Calculated properties

rock-salt CaO in Fm-3m, (001) surface, 11.9 Å film; SevenNet-0 (machine-learned potential); surface energy σ: 0.60 J m-2 [lab value: CaO (Fm-3m): mean surface energy = 1.31 J/m² (296 K, total surface energy, heat of solution)]
TaSiC2 in P3m1, Ga substituting for Si (site 3 of 3), sublattice concentration 1/9; PBE; energy of substitution: 0.90 eV
Si5GeC6 in P31m; WC (remark: doubtful: it includes the strain energy of another functional's geometry); formation energy per atom: 0.15 eV/atom
Mg2BiSb3O12 in Cmm2, neutral O vacancy (site 2 of 6), 36-atom cell; LDA; computed energy gap between occupied and unoccupied states: 0.201 eV
Ti2NbN3(001) in Immm, d_slab = 9.2 Å; PBE; near-Fermi-level density of states (DOS, window half-width ≈ 0.2 eV): 0.427 states/eV per atom
paraguanajuatite (Bi2Se3), two-dimensional crystal, 3 monolayers; PBE0@PBE; VBM depth below vacuum: 6.15 eV
NiAs-type SnCu(10-10) in P6_3/mmc, d_slab = 3.5 Å; PBE (remark: doubtful: it includes the strain energy of another functional's geometry); surface energy σ: 0.83 J m-2
Ti3Co3SiGe2 in P-6; PBEsol; formation energy per atom: -0.73 eV/atom
SiGe(010) in Amm2, 5.9 Å thick hydrogen-passivated film; PBE; E_surf with the bulk solid and H2 molecules as reference states: 0.211 J m-2
Sn3GeSi2N8 in Pm, neutral Sn-on-Si antisite defect (site 2 of 2), pure-element reservoirs, 28-atom supercell; PBE (remark: doubtful: it includes the strain energy of another functional's geometry); E_f: 3.74 eV
Ti2NiSn(100) in Ama2, d_slab = 6.8 Å; PBE; mean nearest-neighbour (NN) spacing: 2.595 Å; separation of the film's two opposite outermost atomic planes: 5.215 Å; shortest interatomic contact: 2.473 Å
InAlAsSb in Pm; PBE; mean atomic volume: 29.7 Å3/atom
CoCuSn2 in P-3m1, (11-20) surface, 6.0 Å film; PBEsol; surface energy σ: 1.31 J m-2
face-centered cubic Zn, substitutional Sn dopant, sublattice concentration 1/27; PBEsol; near-Fermi-level density of states (DOS, window half-width ≈ 0.4 eV): 0.292 states/eV per atom
In4GaAs5 in R3m, Te substituting for As (site 3 of 5), sublattice concentration 1/20; PBEsol (remark: doubtful); energy of substitution: 0.14 eV
CoSe(11-20) in P6_3/mmc, d_slab = 8.9 Å; SevenNet-l3i5 (machine-learned potential); surface energy σ: 0.40 J m-2